RPBE//rev-vdW-DF2 run on surface reaction CH3OH(ad) → CH3O(ad) + H(ad) on ethylbenzene-modified Mo(110) (1.7 molecules nm⁻²), 1.75 nm² cell, PhEt: ethylbenzene (remark: the search may have missed a lower arrangement of the layer; the reactant is unbound in this method, so this means little) finished: activation barrier from the adsorbed reactant = 0.33 eV
RPBE//rev-vdW-DF2 run on transfer of the cyclo-CCHCHCHCH ligand from the Ru adatom of Ru(cyclo-CCHCHCHCH)* to the Ru(10-15) surface finished: activation barrier from the adsorbed reactant = 0.76 eV